Simulation summary

formula  space group  case  functional  remark  result
Si(111), with one F on each top Si atom  -  surface Si atom (bonded to 4 Si; 2.4 Å below the surface's top heavy atom; one of 9 alike)  r²SCAN on r²SCAN+rVV10 geometries  an idealized termination  initial-state Bader charge of Si (no core hole) 0.09 e; Si Bader charge (core-hole state, incl. hole charge) -1.56 e
NH2/NH-terminated β-Si3N4(0001) with 6.0 NH2 nm⁻² and 6.0 NH nm⁻²  -  Si atom (in Cl2Si; bonded to 2 Cl, and to 2 N of the surface) of the adsorbed product of the step N-H* + N-SiCl3* → (N)2SiCl2* + HCl (earlier: SiCl4 binds at N-H and loses Cl as HCl), coverage 0.67 per nm²  r²SCAN on r²SCAN+rVV10 geometries  the product may have lower forms  initial-state Bader charge of Si (no core hole) 2.98 e; Si Bader charge (core-hole state, incl. hole charge) 2.68 e; increase in the adsorbate's Bader electron population with the core hole (an overestimate of the charge transfer) 0.66
bare NiSi(010), in the setting Pnma, whose b is the shortest axis  -  surface Si atom (bonded to 4 Ni and Si, and to Cl of the adsorbate; 0.1 Å above the adsorbate-free surface's top heavy atom; one of 2 alike) beside reacted Cl2 (split into 2 × Cl (on Si)), coverage 0.89 per nm²  r²SCAN on r²SCAN+rVV10 geometries  the thin slab distorts; the surface is metastable, as it has a lower form; other products may be lower  initial-state Bader charge of Si (no core hole) 0.89 e; Si Bader charge (core-hole state, incl. hole charge) 0.11 e
alpha-quartz SiO2  P3221  P on Si's site next to interstitial O, charge +1  r2SCAN  -  QTAIM charge of a single Si atom 3.1 Å away from the defect centre 3.23 e; QTAIM charge of a single Si atom 3.2 Å away from the defect centre 3.23 e; q_Bader(O) averaged over 2 atoms 3.3 Å from the defect center -1.61 e; QTAIM charge of a single Si atom 3.4 Å away from the defect centre 3.23 e; q_Bader(O) averaged over 2 atoms 3.6 Å from the defect center -1.62 e; QTAIM charge of a single O atom 3.9 Å away from the defect centre -1.61 e
clean CoSi2(111) surface with Si–Co–Si trilayer termination  -  surface Si atom (bonded to 3 Co and 3 Si, and to Cl of the adsorbate; 0.1 Å below the adsorbate-free surface's top heavy atom) beside reacted GeCl4 (split into Cl3Ge (on Co and Si) and Cl (on Co and Si)), coverage 0.91 per nm²  r²SCAN on r²SCAN+rVV10 geometries  other products may be lower  initial-state Bader charge of Si (no core hole) 0.93 e; Si Bader charge (core-hole state, incl. hole charge) -0.01 e